Compound, System, Theory, Remark, Result
Ni(EtCp)2 adsorbed on bare Cu(111), molecularly adsorbed at 0.67 per nm², r2SCAN+rVV10, "at best metastable, as a reacted form is lower in r2SCAN+rVV10", "q_ads (Bader, net) 0.13 e; adsorbate-induced work-function shift, Δφ -1.15 eV; adsorbate spin magnetic moment from Hirshfeld partitioning (absolute value) 1.70 Bohr magnetons"
Ni(cyclo[C(CHCH3)CHCHCHCH])(EtCp) adsorbed on Si-terminated NiSi2(111), -, rev-vdW-DF2, -, total net Bader charge summed over the adsorbate atoms -1.02 e; work function change upon adsorption at one adsorbate per 1.54 nm² -0.58 eV; harmonic ν_max of the adsorbate 3145 cm^-1
SiMe3(NMe2) adsorbed on β-Si3N4(0001) with 6.0 F and 6.0 NH per nm², "coverage 0.67 per nm², intact", r2SCAN+rVV10, -, "q_ads (Bader, net) 0.04 e; change in vacuum level on adsorption -0.16 eV"
atomic O adsorbed on bare amorphous HfO2, coverage 0.84 per nm², r2SCAN+rVV10, "one small patch, and a learned potential made the glass", "q_ads (Bader, net) -0.67 e; change in vacuum level on adsorption -0.02 eV; adsorbate spin magnetic moment from Hirshfeld partitioning (absolute value) 0.00 Bohr magnetons"
CH2CH(ads) on Ru(0001), -, rev-vdW-DF2, -, total net Bader charge summed over the adsorbate atoms -0.45 e; work function change upon adsorption at one adsorbate per 1.02 nm² -0.33 eV; harmonic ν_max of the adsorbate 3075 cm^-1
"BN/PtSi(011), Si-terminated, axes b < a < c", -, rev-vdW-DF2, -, total net Bader charge summed over the adsorbate atoms -0.80 e; work function change upon adsorption at one adsorbate per 1.58 nm² 0.14 eV; harmonic ν_max of the adsorbate 1483 cm^-1
Ru(C2H5)F4 adsorbed on Al-terminated RuAl(100), -, rev-vdW-DF2, -, total net Bader charge summed over the adsorbate atoms -2.87 e; work function change upon adsorption at one adsorbate per 1.07 nm² 1.19 eV; harmonic ν_max of the adsorbate 3013 cm^-1
"SiHMe3 adsorbed on TiN(111), with a full layer of O in the places of the next N", "coverage 1.08 per nm², intact", r2SCAN+rVV10, an idealized termination, "q_ads (Bader, net) 0.01 e; adsorbate-induced work-function shift, Δφ 0.22 eV"
"C2H6 at the mono-H-terminated Si(111) surface, one H per topmost Si", molecularly adsorbed at 0.87 per nm², r2SCAN+rVV10, -, "q_ads (Bader, net) -0.01 e; change in vacuum level on adsorption -0.03 eV"
OH on unpassivated NiSi(010) in Pnma notation (short axis = b), molecularly adsorbed at 0.89 per nm², r2SCAN+rVV10, "the thin slab distorts; the surface is metastable, as it has a lower form", "q_ads (Bader, net) -0.84 e; adsorbate-induced work-function shift, Δφ 0.07 eV; adsorbate spin magnetic moment from Hirshfeld partitioning (absolute value) 0.00 Bohr magnetons"
CoCl adsorbed on the Al/Co termination of CoAl(110), -, rev-vdW-DF2, the program warned about an electronic state, total net Bader charge summed over the adsorbate atoms -0.54 e; work function change upon adsorption at one adsorbate per 0.91 nm² 0.77 eV; harmonic ν_max of the adsorbate 434 cm^-1
"O2 on θ = 0.25 ML O (fcc hollows, 2×2) on Ir(111)", molecularly adsorbed at 0.98 per nm², r2SCAN+rVV10, -, "q_ads (Bader, net) -0.76 e; adsorbate-induced work-function shift, Δφ 0.21 eV; adsorbate spin magnetic moment from Hirshfeld partitioning (absolute value) 0.00 Bohr magnetons"
atomic Cl adsorbate on the Si termination of NbSi2(10-12) after preadsorption of I to an areal density of 5.2 atoms/nm², slab area 1.53 × 10⁻¹⁴ cm² per cell, rev-vdW-DF2, -, total net Bader charge summed over the adsorbate atoms -0.74 e; ΔWF on adsorption 0.13 eV; harmonic ν_max of the adsorbate 295 cm^-1
acetic acid adsorbed on α-quartz SiO2(0001) with 9.7 geminal silanols per nm², molecularly adsorbed at 0.70 per nm², r2SCAN+rVV10, -, "q_ads (Bader, net) 0.02 e; change in vacuum level on adsorption -0.60 eV"
SiH2CH2CHCH2 adsorbed on the Co/Si termination of CoSi(100), -, rev-vdW-DF2, -, total net Bader charge summed over the adsorbate atoms -0.08 e; work function change upon adsorption at one adsorbate per 1.17 nm² -0.46 eV; harmonic ν_max of the adsorbate 3074 cm^-1
Mo(CH2CHCH2)(CO)(ads) on Mo(321), -, rev-vdW-DF2, -, total net Bader charge summed over the adsorbate atoms -1.70 e; work function change upon adsorption at one adsorbate per 1.11 nm² -0.33 eV; harmonic ν_max of the adsorbate 3056 cm^-1
CH3C(CH2)CH2/θ-CuAl2(001) (Al-terminated), -, rev-vdW-DF2, -, total net Bader charge summed over the adsorbate atoms -1.98 e; work function change upon adsorption at one adsorbate per 1.46 nm² 0.08 eV; harmonic ν_max of the adsorbate 2972 cm^-1
HfCp2Cl2 adsorbed on bare Cu2O(111), molecularly adsorbed at 0.81 per nm², r2SCAN+rVV10, "partly dissociated, with a bond stretched by over 18%", "q_ads (Bader, net) 0.10 e; change in vacuum level on adsorption -1.03 eV"
Ru(CH2C(CH)CH2)(CO)3 adsorbed on Ru/Si-terminated CsCl-type RuSi(110), -, rev-vdW-DF2, -, total net Bader charge summed over the adsorbate atoms -1.44 e; work function change upon adsorption at one adsorbate per 1.7 nm² 0.12 eV; harmonic ν_max of the adsorbate 3109 cm^-1
InMe3 adsorbed on bare α-MoO3(010), molecularly adsorbed at 0.77 per nm², r2SCAN+rVV10, "the gap nearly closes, so it's sensitive to the cell and method; at best metastable, as a reacted form is lower in r2SCAN+rVV10", "q_ads (Bader, net) 0.26 e; change in vacuum level on adsorption -0.42 eV"
SiF2 adsorbed on the hydroxylated anatase TiO2 (001) surface (4.7 terminal OH nm⁻²), molecularly adsorbed at 0.78 per nm², r2SCAN+rVV10, "the gap nearly closes, so it's sensitive to the cell and method; the real surface's reconstruction is left out; a bond of the surface opens", "q_ads (Bader, net) 1.63 e; change in vacuum level on adsorption -0.41 eV"
"SiF2N(CH3)2/IrSi(011), Si-terminated, axes b < a < c", -, rev-vdW-DF2, -, total net Bader charge summed over the adsorbate atoms 0.20 e; work function change upon adsorption at one adsorbate per 1.57 nm² -0.43 eV; harmonic ν_max of the adsorbate 3031 cm^-1
SiF2N(CH3)2 on Si-terminated TaSi2(10-12), -, rev-vdW-DF2, -, total net Bader charge summed over the adsorbate atoms -0.55 e; work function change upon adsorption at one adsorbate per 1.53 nm² -0.31 eV; harmonic ν_max of the adsorbate 3048 cm^-1
AlCl3 adsorbed on a freestanding graphene sheet, molecularly adsorbed at 0.77 per nm², r2SCAN+rVV10, -, "q_ads (Bader, net) -0.03 e; adsorbate-induced work-function shift, Δφ 0.56 eV"
CH3O adsorbed on the Al/Rh termination of RhAl(110), -, rev-vdW-DF2, -, total net Bader charge summed over the adsorbate atoms -0.84 e; work function change upon adsorption at one adsorbate per 1.01 nm² -0.62 eV; harmonic ν_max of the adsorbate 3031 cm^-1
SiCl4 on clean TaC(100), molecularly adsorbed at 0.78 per nm², r2SCAN+rVV10, -, "q_ads (Bader, net) -0.30 e; adsorbate-induced work-function shift, Δφ 0.48 eV"
"AlEt3 adsorbed on bare CoSi2(111), ending in a Si-Co-Si trilayer", molecularly adsorbed at 0.91 per nm², r2SCAN+rVV10, "at best metastable, as a reacted form is lower in r2SCAN+rVV10", "q_ads (Bader, net) 0.37 e; adsorbate-induced work-function shift, Δφ -0.64 eV"
TiI4 adsorbed on the hydroxylated α-Al2O3 (0001) surface (15.3 bridging OH nm⁻²), molecularly adsorbed at 0.73 per nm², r2SCAN+rVV10, -, "q_ads (Bader, net) -0.06 e; change in vacuum level on adsorption 1.91 eV"
NiH(tmeda)Cl adsorbed on Ni(111), tmeda: tetramethylethylenediamine, rev-vdW-DF2, "some starts fell apart, so it may be short-lived", total net Bader charge summed over the adsorbate atoms -0.10 e; work function change upon adsorption at one adsorbate per 1.32 nm² -1.78 eV; harmonic ν_max of the adsorbate 3042 cm^-1
"atomic Cl adsorbed on Si0.5Ge0.5(100)-(2×1), with one Cl on each dimer atom", surface coverage 0.82 /nm², r2SCAN+rVV10, "distant slab atoms move, so it may depend on the cell's size; one random arrangement of the alloy; a bond of the surface opens", "q_ads (Bader, net) -0.74 e; change in vacuum level on adsorption -0.05 eV; adsorbate spin magnetic moment from Hirshfeld partitioning (absolute value) 0.09 Bohr magnetons"
benzene adsorbed on bare W(110), "coverage 0.88 per nm², intact", r2SCAN+rVV10, -, "q_ads (Bader, net) -1.08 e; adsorbate-induced work-function shift, Δφ -0.84 eV"
InMe3 adsorbed on bare bixbyite Y2O3(111), molecularly adsorbed at 0.52 per nm², r2SCAN+rVV10, -, "q_ads (Bader, net) -0.12 e; change in vacuum level on adsorption 0.07 eV"